Simulation summary

Crystal; Symmetry; experiment; Functional; E_form [eV per atom]
alpha-Mn2SiO4; -; formation enthalpy = -413.5 kcal/mol (tephroite, 298 K); HSE06; -2.4
ErCoC2; Amm2; -; r²SCAN; -0.4
BaSrZnWO6; F-43m, no. 216; -; HSE06; -2.5
ordered K0.875Na0.125CaBiCl6; P-3, no. 147; -; HSEsol; -1.8
LiLa3Te4; I4/mmm, no. 139; -; r2SCAN+rVV10; -1.7
GeSe; Cmcm, no. 63; GeSe (Pnma): formation enthalpy = -50.3 kJ/mol (298.15 K, fluorine combustion calorimetry); r2SCAN+D4; -0.2
CoNi3Si4; Pm, no. 6; -; PBEsol; -0.6
Bi7NbSi8O28; P1, no. 1; -; HSEsol; -2.2
Ra2Ac2O5; Cmce, no. 64; -; HSE06; -2.9
Sn3Se4; R-3m, no. 166; -; r²SCAN; -0.4
Y4CuTe3; Cmmm, no. 65; -; HSE06; -1.2
Ca2LaAgF8; I4/mmm; -; PBE0; -3.7